Formula; System; Theory; Remark; Energy referenced to the average over O sites, charge +2 [eV]
vacant O site in amorphous Ga–Zn oxide (Ga:Zn = 1:2); mean over O[2Ga+2Zn] environments; r²SCAN; "a learned potential made the glass; not checked against measurements"; -0.08